formula; symmetry; method; cell parameter a [Å]; lattice parameter c [Å]; crystal density [g cm⁻³]; ⟨d_NN⟩ [Å]; d_min(Ti–first shell) [Å]; maximum distance from Ti to its first-shell neighbors [Å]
Ti2W7; P-3m1; r²SCAN; 4.486; 8.193; 16.08; 2.697; 2.731; 3.159